Simulation summary

Q: What does r²SCAN give for Ta4FeRu3 intermetallic (I4/mmm)?
A: The mean interband ε2 from 800 to 2500 nm is 37.

Task: estimate the r²SCAN result for Mg4CuAu2 intermetallic (R-3m).
Answer: states at Fermi level with spin-orbit coupling 0.28 per eV per atom

Task: estimate the r²SCAN result for the barium calcium chromium oxide BaCaCr2O8 (P-3m1).
Answer: field gradient Vzz (Ba) -17.2 ×10²¹ V/m², field gradient's asymmetry (Ba) 0.00, quadrupole coupling size (Ba) 97.9 MHz, highest NQR line (Ba) 49.0 MHz, field gradient Vzz (Ca) -3.42 ×10²¹ V/m² and field gradient's asymmetry (Ca) 0.00

Q: What does r²SCAN give for ScRhPtSn intermetallic (F-43m)?
A: The interband ε2 (3 eV) is 13 and the interband ε2 (5 eV) is 14.